When V<sub>3</sub>O<sub>5</sub>F [Pmn2<sub>1</sub>, no. 31] is calculated with r2SCAN+U+rVV10, the mean atomic volume is 10.1 A^3/atom. We ran r2SCAN+rVV10 on Mg<sub>2</sub>H<sub>2</sub>O [P-3m1, no. 164] and found that its net magnetization is 0.00 μB per atom. When bismuth oxyfluoride [Imm2, no. 44] is calculated with DFT-PBE, the computed band gap is 1.17 eV. Experimentally, BiOF (P4/nmm) has a band gap of 3.4 eV. We ran DFT-r2SCAN on MgAu2RhO4 [C2/m] and found that its density ρ is 9.83 g/cm3, its signed distance to the hull of all other phases (positive above) is -35 meV atom⁻¹ and its density of states at the Fermi level is 0.44 per eV per atom. We ran DFT-r2SCAN on intermetallic Fe<sub>2</sub>ZnGaAl<sub>4</sub> [Cmmm, no. 65] and found that its ΔH<sub>f</sub> is -0.14 eV per atom. We ran DFT-r2SCAN on KC<sub>9</sub> (potassium carbide) [R-3m, no. 166] and found that its ΔH<sub>f</sub> is -0.04 eV per atom. We ran r2SCAN+rVV10 on Th2Te2BrCl3 [Cm] and found that its mean atomic volume is 31.0 A^3/atom. When aluminum niobate [Pnnm, no. 58] is calculated with r2SCAN+rVV10, the computed band gap is 3.57 eV. We ran r2SCAN+U+rVV10 on CsMnWBr<sub>6</sub> (cesium manganese tungsten bromide) [Pmma, no. 51] and found that its net magnetization is 0.00 μB per atom. When Tl<sub>2</sub>NiPdF<sub>6</sub> (thallium nickel palladium fluoride) [P4/mmm, no. 123] is calculated with r2SCAN+U, the density ρ is 7.71 g/cm3 and the signed distance to the hull of all other phases (positive above) is 8 meV atom⁻¹. When FeVSb2O8 [Pmm2] is calculated with r2SCAN+U, the density ρ is 5.98 g/cm3 and the signed distance to the hull of all other phases (positive above) is 0 meV atom⁻¹. When PdF3 [P42nm] is calculated with a test of r2SCAN's magnetic order (no splitting calculated), the mean AM spin splitting at the HSE06 level is 0.000 eV. We ran DFT-r2SCAN on Nb<sub>2</sub>CBi [P-3m1, no. 164] and found that its shear modulus μ is 40 GPa and its elastic modulus (E) is 100 GPa. When sodium tetrafluoroborate [P2<sub>1</sub>/m, no. 11] is calculated with DFT-HSE06, the computed minimum direct band gap is 10.47 eV. When LiLa<sub>2</sub>FeO<sub>6</sub> (lithium lanthanum iron oxide) [R-3, no. 148] is calculated with DFT-HSE06, the computed band gap is 2.82 eV. We ran r2SCAN+D4 on C<sub>3</sub>S<sub>2</sub>Cl<sub>4</sub> [Cmcm, no. 63] and found that its density ρ is 1.98 g/cm3 and its signed distance to the hull of all other phases (positive above) is 140 meV atom⁻¹. We ran r2SCAN+U on LiCrMo<sub>2</sub>O<sub>8</sub> (lithium chromium molybdenum oxide) [C2/m, no. 12] and found that its mean atomic volume is 12.8 A^3/atom. When intermetallic EuPt<sub>3</sub>Cu<sub>2</sub> [P6/mmm, no. 191] is calculated with DFT-r2SCAN, the net magnetization is 1.13 μB per atom. We ran DFT-r2SCAN on rubidium nickel tribromide [P6<sub>3</sub>/mmc, no. 194] and found that its density ρ is 4.35 g/cm3, its signed distance to the hull of all other phases (positive above) is -18 meV atom⁻¹ and its E<sub>coh</sub> per atom is 3.11 eV per atom. We ran r2SCAN+rVV10 on Rb2MgI4 [I4/mmm] and found that its density ρ is 3.92 g/cm3 and its E<sub>coh</sub> per atom is 2.80 eV per atom. When Li<sub>2</sub>ZnO<sub>2</sub> (lithium zinc oxide) [P-4m2, no. 115] is calculated with DFT-r2SCAN, the net magnetization is 0.00 μB per atom. When Li2Cr2Si2O11 [P1] (compare: mixture) is calculated with PBEsol against the same mixture, the formation energy with respect to competing phases (PBEsol) is 11 meV atom⁻¹. We ran DFT-r2SCAN on Gd<sub>3</sub>Pt<sub>4</sub>Se (gadolinium platinum selenide) [P4/mmm, no. 123] and found that its B<sub>0</sub> is 115 GPa. When La<sub>3</sub>FeN<sub>4</sub>H [I4/mcm, no. 140] is calculated with DFT-r2SCAN, the mean atomic volume is 14.5 A^3/atom.